Computed values

Si-site Al near the boundary between SiO2 and polar-face 4H-SiC, z = 3.2 Å on the 4H-SiC side of interface 1 (Si-face (0001) 4H-SiC against SiO2), bonded to 4 C atoms | HISS (remark: one site in one model; shallow levels aren't counted; a charge may be bound only by the small cell) | favored charge state with the Fermi energy at the 4H-SiC VBM 0.00 e | thermodynamically stable charge state with the Fermi level at the 4H-SiC CBM -1 e